| compound | case | functional | remark | result |
|---|---|---|---|---|
| bare rutile TiO2(110) | ordered monolayer of the carboxylic acid C12H25NO2 (R-COOH → RCOO* + H*, R = 11-aminoundecyl, H* on a surface anion) | rev-vdW-DF2 | not checked against measurements; sensitive to the slab's thickness; a small difference, which magnifies errors; at one density or more, protons moved, so the layer isn't quite the equation's product | grafting energy per additional molecule between grafting densities of 2.61 and 3.49 nm⁻² (negative = favourable) -2.5 eV |
| clean (1-102) facet of α-phase Al2O3 | ordered monolayer of the sulfonic acid C8H18O3S (R-SO3H → RSO3* + H*, R = octyl, H* on a surface anion) | BEEF-vdW on rev-vdW-DF2 geometries | not checked against measurements; a small difference, which magnifies errors | grafting energy per additional molecule between grafting densities of 2.74 and 4.11 nm⁻² (negative = favourable) -3.5 eV |
| pristine tetragonal W2N (001), isostructural with β-Mo2N | ordered monolayer of the thiol C12H26S (R-SH → RS* + ½ H2, R = dodecyl) | r²SCAN+rVV10 on rev-vdW-DF2 geometries | not checked against measurements; the uncoated surface has a lower, rebuilt form; a small difference, which magnifies errors | grafting energy per additional molecule between grafting densities of 3.64 and 5.46 nm⁻² (negative = favourable) -3.3 eV |
| Ir(111) (clean surface) | ordered monolayer of the thiol C11H22S (R-SH → RS* + ½ H2, R = undec-10-enyl) | r²SCAN+rVV10 on rev-vdW-DF2 geometries | not checked against measurements; a thicker slab probably binds a little more strongly; a small difference, which magnifies errors | grafting energy per additional molecule between grafting densities of 3.93 and 4.49 nm⁻² (negative = favourable) -2.4 eV; grafting energy per additional molecule between grafting densities of 4.49 and 5.24 nm⁻² (negative = favourable) -1.0 eV |